- OH- and H-passivated Ge(100)-2×1 (one of each per dimer, OH lining one side of the row and H the other), surface Ge atom (bonded to O and 2 Ge, and to F of the adsorbate; 1.7 Å below the adsorbate-free surface's top heavy atom) beside reacted ClF3 (split into ClF (with no bond to the surface) and 2 × F (on Ge)), surface concentration Γ = 0.78 nm⁻²: PBEsol ΔSCF on r²SCAN+rVV10 geometries (remark: a 3p hole stands in for the 3d one; other products may be lower) core-level Ge 3d5/2 binding energy (from the vacuum level of the adsorbate-free surface, calibrated to one measured line) 35.01 eV, core-level Ge 3d5/2 binding-energy shift (relative to the substrate's own line) 1.14 eV
- bare Ir(111), reaction CoCp2 → Co(C5H5)* + C5H5* (dissociative adsorption), 1.02 nm² cell: r²SCAN+rVV10 (remark: the saddle covers only a later part of the step; the saddle may be that of another motion) Co-C distance at the transition state (a bond that the reaction breaks, shortest of 5) 1.95 Å, Co-C distance at the transition state (a bond that the reaction breaks, longest of 5) 3.80 Å, lower bound on the transition state's imaginary frequency 92 cm-1
- Cl-terminated α-cristobalite SiO2(101) (4.9 Cl nm⁻²), etch step (*O)2SiCl2 + HF(g) → (*O)SiCl2F + *OH (HF breaking the Si-O back bond; once the site has reacted with 1 HCl), simulation box with 1.63 nm² in-plane area: rev-vdW-DF2//r²SCAN+rVV10 (remark: r2SCAN+rVV10 missed its lab check on barriers) activation barrier (from the adsorbed state) 1.25 eV, transition-state energy (relative to the separated reactants) 1.06 eV, reverse barrier 0.78 eV, overall barrier (largest rise from any state to a later one) 1.25 eV
- initially bare Si0.5Ge0.5(100), with buckled dimers (p(2×2)), after adsorbing 13.1 O per nm², reaction H2O(g) → O(surface) + H2(g), 1.23 nm² cell: rev-vdW-DF2//r²SCAN+rVV10 (remark: r2SCAN+rVV10 missed its lab check on metals; a rebuilt layer, which a real surface needn't reach; one random arrangement of the alloy) mean reaction energy (from zero up to this coverage) -1.58 eV
- Ru2Si [Pnma], unsupported 0.2-nm-thick nanosheet with (010) faces, made, conduction along [100] at 300 K, thickness of 1 atomic plane: r2SCAN (remark: not checked against measurements; magnetic here, unlike the bulk, perhaps spuriously) ballistic conductance per width 2.71 G₀/nm, ballistic conductance per cross-sectional area 1.05 ×10¹⁵ S/m², ratio to the bulk's ballistic conductance per area 2.09, ratio to the bulk's conductivity (at the same constant relaxation time) 6.34, share of the ballistic conductance in the majority spin channel 38 %
- am-Al2O3 with a surface OH concentration of 7.2 per nm², N atom (in NH; bonded to H, and to O of the surface; accepting an H bond from O) of reacted atomic N (turned into NH (with H from the slab, on O)), surface concentration Γ = 0.90 nm⁻²: r²SCAN+rVV10 (remark: one small patch, and a learned potential made the glass; the surface is metastable, as it has a lower form; other products may be lower) bond length N-H 1.02 Å, bond length N-O (to the surface) 1.33 Å, hydrogen-bond length from H to its acceptor (accepted from O) 1.55 Å, height above the adsorbate-free surface's top heavy atom 0.1 Å
- Cu on In's site near the interface of amorphous HfO2 on amorphous In3GaZn2O8, 0.6 Å into the amorphous In3GaZn2O8 from interface 2, at a site bonded to 6 O: HSE06 (remark: one site in one model; shallow levels aren't counted; includes a wider rearrangement of the stack; a broken-symmetry spin state) stable charge with the Fermi level at the VBM of amorphous In3GaZn2O8 2 e, stable charge with the Fermi level at the CBM of amorphous In3GaZn2O8 -1 e
- MoCl5(ads) → MoCl4(ads) + Cl(ads) on Mo(110) at a Si precoverage of 10.7 nm⁻², slab area 1.12 × 10⁻¹⁴ cm² per cell: RPBE//rev-vdW-DF2 (remark: no saddle, as the path falls straight to the products) energy of the proposed path's top relative to the gas-phase reactant -0.91 eV
- bare monoclinic ZrO2(-111), Cl atom (in Cl3Si; bonded to Si) of the adsorbed product of the step SiCl3* → SiCl2* + Cl* (earlier: Si2Cl6 dissociates at its bond to SiCl3; SiCl3 = trichlorosilyl), coverage 0.75 per nm²: r²SCAN+rVV10 (remark: the product may have lower forms) bond length Cl-Si 2.06 Å, height above the adsorbate-free surface's top heavy atom 3.4 Å
- Cu [Fm-3m], cleavage fracture on a (111) plane decorated with Al_Cu substitutional defects, 18.09 Al nm⁻² = 1 Al per 2D primitive cell, cell charge q = 0, layer spacing d = 2.06 Å at the cut, Al-bearing surface relaxed after cleavage: r2SCAN Bader charge of Al 0.32 e, shortest Al-Al distance 2.527 Å, height of Al above the outermost host atom 2.15 Å
- gaseous InMe2(NH3), name: amminedimethylindium: binary-encounter-Bethe (BEB) theory on Hartree-Fock orbitals with an ωB97M-V threshold (remark: this method missed its lab check) peak total electron-impact ionization cross section 14.1 Å²
- alpha-GaN, Li_{Ga}-F_{i}, spin-polarized, total moment 0 μB at charge state -1 and 1 μB at charge state -2: HISS (remark: a lower electronic state was found; one vibration describes it poorly; such values missed their lab check) Huang Rhys factor (charge -1, from the geometry of charge -2) 90, effective phonon energy (charge -1, along the -1/-2 configuration coordinate) 29 meV, effective phonon energy (charge -2, along the -1/-2 configuration coordinate) 38 meV
- adsorbed Si3H8 reacting with adsorbed F to give adsorbed SiH3SiH2SiH2 plus adsorbed HF on the ZrSi2(021) surface (axes c < a < b) terminated by Si: harmonic transition-state theory on rev-vdW-DF2 (remark: this method missed its lab check on barriers; the path may rise further; a lower path, on which other bonds change too, may exist; only an estimate, as no saddle converged) log10 of the backward rate constant in s⁻¹ (300 °C, per site at unit coverages) 6.9
- phosphosilicate glass with one P to eight Si (modelled as Si32P4O74), reaction P-O + CH3OH → P-OCH3 + H-O of one molecule with one P-O bond, at one 1.56 Å bond picked as typical, with the attacked P bonded to 4 O, and the leaving O to 1 P and 1 Si at an angle of 124° to the bond: rev-vdW-DF2 on r²SCAN+rVV10 geometries (remark: the same calculation in r2SCAN+rVV10 missed its lab check on reaction energies; the glass is a bond-switching model; the search may have missed a lower form) reaction energy (from the free gas and the empty glass, negative if favourable) 1.20 eV
- ZrSiO4 [I4_1/amd], F_{O}-V_{Zr}, charge state -3: r2SCAN Bader charge of O (one atom 2.4 Å from the defect's centre) -1.44 e, Bader charge of O (mean over 4 atoms 2.5 Å from the defect's centre) -1.44 e, Bader charge of Si (one atom 2.7 Å from the defect's centre) 3.19 e, Bader charge of Zr (one atom 2.9 Å from the defect's centre) 2.74 e, Bader charge of Si (one atom 2.9 Å from the defect's centre) 3.19 e, Bader charge of O (one atom 3.2 Å from the defect's centre) -1.44 e
- a single Zr adatom on θ-TaN(0001), with a full layer of NH in the places of the next N: rev-vdW-DF2 (remark: the same calculation in r2SCAN+rVV10 missed its lab check on barriers; it has partly or wholly broken a bond of the surface; an idealized termination) hopping diffusion barrier in the easiest direction 1.482 eV